Calculated properties

- NbTc$_2$Sb (space group Fm$\bar{3}$m): r2SCAN+rVV10 formation energy from the elements -0.28 eV per atom
- Y$_4$Cu$_3$Ge$_5$ (space group P$\bar{6}$m2): DFT (r2SCAN) formation energy from the elements -0.74 eV per atom
- Ba4NI4F (space group I222): r2SCAN+rVV10 formation energy from the elements -2.17 eV per atom
- Ba$_5$Cu$_2$Sb$_2$Te$_3$ (space group R$\bar{3}$m): DFT (r2SCAN) formation energy from the elements -1.45 eV per atom